crystal  space group  case  functional  result
wurtzite AlN  -  Be on the Al site (BeAl), q = 0, S = 1/2, approximately C_3v symmetry  HSE06  integrated spin density summed over all Al sites 0.01 electrons; integrated spin density summed over all Be sites 0.01 electrons; integrated spin density summed over all N sites 0.99 electrons
α-Al2O3  R-3c, #167  N on the O site adjacent to an interstitial Cu atom (N_O–Cu_i), q = +1, S = 1/2, approximately C1 symmetry  r2SCAN on HSE06 geometries  integrated spin density summed over all Al sites 0.01 electrons; integrated spin density summed over all Cu sites 0.56 electrons; integrated spin density summed over all N sites 0.20 electrons; integrated spin density summed over all O sites 0.23 electrons